First-principles data

P63/mmc Sr(10-10) on Fm-3m LaSe(100)
functional: r2SCAN+rVV10
work of interfacial separation: 0.730 J m⁻²
shortest distance across the interface: 3.04 angstrom
contact potential difference Φ(film) − Φ(substrate): 0.332 eV

junction between InGaAs (In content 87.5%) and Al$_{0.5}$Ga$_{0.5}$As$_{0.75}$Sb$_{0.25}$, coherently strained to (001)-oriented In$_{0.375}$Al$_{0.625}$As
functional: HSE06 + SOC
conduction band offset of the second layer with respect to the first layer: 0.994 eV
valence band offset of the first layer with respect to the second layer: 0.119 eV
calculated band gap of the first layer: 0.376 eV
calculated band gap of the second layer: 1.49 eV